oxygen vacancy (V_O) close to the interface of arsenic-terminated In0.5Ga0.5As(001) with Al2O3, 1.3 Å into the amorphous Al2O3 from interface 2, the lower As-terminated (001) face of In0.5Ga0.5As against Al2O3, at a site bonded to 3 Al
functional: HSE06
remark: one site in one model; shallow levels aren't counted; includes a wider rearrangement of the stack; a lower structure may be missing
energetically favoured charge state with E_F at the top of the In0.5Ga0.5As valence band: 2 e
stable charge state at the CBM of In0.5Ga0.5As: 0.00 e